{"formula": "MoAlC", "sg": "P4/nmm", "case": "on the lattice of NbAlC", "xc": "HSE06", "theoretical band gap [eV]": 0.00}
{"formula": "Hf3NbC4", "sg": "Pm-3m", "xc": "r2SCAN", "formation energy per atom [eV atom⁻¹]": -1.04}
{"formula": "tetragonal Nb2Ag", "sg": "I4/mcm", "xc": "r2SCAN", "orientationally averaged unscreened plasma frequency [eV]": 3.653, "intraband plasma frequency ωp (E ∥ ab) [eV]": 3.739, "ωp ∥ c [eV]": 3.474, "⟨ρλ⟩ (orientational average) [10⁻¹⁶ Ω m²]": 12.20, "basal-plane ρλ [10⁻¹⁶ Ω m²]": 11.82, "ρλ along the c-axis [10⁻¹⁶ Ω m²]": 13.02}
{"formula": "orthorhombic Zr2WSi6", "sg": "C222", "case": "keeping the Ta2WSi6 lattice", "xc": "TPSS", "near-Fermi-level density of states (DOS, window half-width ≈ 0.2 eV) [states/eV per atom]": 0.226}
{"formula": "monoclinic Sr4As2ClBr", "sg": "P2/m", "case": "biaxial ε∥ = +2%, (100) plane", "xc": "rev-vdW-DF2", "volume [Å3/atom]": 32.7}
{"formula": "tetragonal CdGaSn2", "sg": "P4/mmm", "xc": "PBEsol", "remark": "doubtful", "near-Fermi-level density of states (DOS, window half-width ≈ 0.2 eV) [states/eV per atom]": 0.454, "mean carrier speed at the Fermi energy [10⁵ m/s]": 10.75}
{"formula": "rhombohedral Bi2N", "sg": "R-3m", "xc": "HSE06+D3(BJ)", "near-Fermi-level density of states (DOS, window half-width ≈ 0.2 eV) [states/eV per atom]": 0.417}
{"formula": "tetragonal Ba2Sr2P2O", "sg": "I4/mmm", "xc": "r2SCAN", "theoretical min. direct gap [eV]": 0.933}
{"formula": "trigonal CoNiCuAl3", "sg": "P3m1", "case": "biaxial ε∥ = +1.6%, (11-20) plane", "xc": "r2SCAN", "unit-cell edge length a [Å]": 4.100, "lattice parameter c [Å]": 5.098, "calculated density [g/cm^3]": 5.943, "average distance from each atom to its closest neighbor [Å]": 2.472, "shortest Co nearest-neighbour distance [Å]": 2.479, "maximum first-shell Co–neighbour separation r_max [Å]": 2.908}
{"formula": "rhombohedral LaFClI", "sg": "R3m", "xc": "PET-MAD-S 1.6+D3(BJ) (machine-learned potential)", "formation energy per atom [eV atom⁻¹]": -3.17}
{"formula": "hexagonal zinc metatitanate", "case": "+0.75% uniaxial strain parallel to [0001]", "xc": "r2SCAN", "average transverse strain [%]": -0.161}
{"formula": "cubic PtAl7", "sg": "Fm-3m", "xc": "PET-OMat-S (machine-learned potential)", "formation energy per atom [eV atom⁻¹]": -0.23}